Calculated properties

* O vacancy with added N near the amorphous Al2O3/amorphous InGa3Zn2O8 interface, 0.3 Å into the a-InGa3Zn2O8 from interface 1: DFT-r2SCAN (remark: one site in one model; a metastable level in HSE06; the glass itself may hold the carrier; includes a wider rearrangement of the stack; the same calculation in HSE06 missed its lab check) E(+2/+1) − E_V, with E_V of amorphous InGa3Zn2O8 1.45 eV